Calculated properties

r²SCAN+D3(BJ) predicts that GaInSrS4 (No. 23) (remark: doubtful: it includes the strain energy of another functional's geometry) has an energy relative to the composition-weighted average of SrIn2S4 and SrGa2S4 in their I422 forms of 3.918 meV/atom.
LDA gives BaGa4Al3 (P4/mmm) a density of states within about 0.4 eV of the Fermi energy of 0.292 states/eV per atom, a Voigt–Reuss–Hill shear modulus of 37.19 GPa, a Young's modulus (Voigt–Reuss–Hill average) of 93.03 GPa, an elastic modulus C11 of 101.4 GPa, an elastic modulus C12 of 45.03 GPa and an elastic modulus C13 of 33.42 GPa.
PBEsol predicts that a neutral Cu interstitial in Cu4TlS3 (P4/mmm) (32-atom cell, from the pure elements) has a defect formation enthalpy ΔH_f of 0.58 eV.
PBEsol predicts that substitutional Co on the Au site (CoAu) in GaCr4AuS8 (No. 216) (1 of 4 replaced) (remark: not the ground state; doubtful) has a spin polarization near the Fermi level of 12.80 %.
PBEsol predicts that substitutional Zn on the Cu site (ZnCu) in Cu4IrTa (No. 216) (1 of 16 replaced) has an energy of substitution of -0.20 eV.
HSE06 predicts that the (100) surface of SrAuP (Immm) (8.6 Å film) has a CBM depth below vacuum of 3.06 eV.
v2-sregTM gives the (110) surface of Ru2GeSn (P4/mmm) (8.7 Å film) a density of states within about 0.2 eV of the Fermi energy of 0.554 states/eV per atom.
r2SCAN gives a film with its surfaces parallel to the (111) planes of WNb (around 7 angstroms thick, outermost niobium swapped out for vanadium) a density of states within about 0.2 eV of the Fermi energy of 0.668 states/eV per atom, a spin polarization near the Fermi level of 21.71 % and a maximum site-projected spin moment of 2.234 μB.
PBEsol predicts that KAuGa2Te4 (I-4) has a density of states within about 0.4 eV of the Fermi energy of 0.255 states/eV per atom.
r2SCAN gives MnMgF4 (No. 15) a magnetic moment per atom of 0.83 μB/atom.
HISS gives the (0 0 1) face of Bi2FeF8 (No. 12) (slab thickness = 8.8 Å) a maximum site-projected spin moment of 3.618 μB.
PBEsol gives the neutral Ca vacancy (VCa) in CaKCl3 (No. 63) (calculated in a cell of 30 atoms) a net spin magnetisation per cell of 2 μB.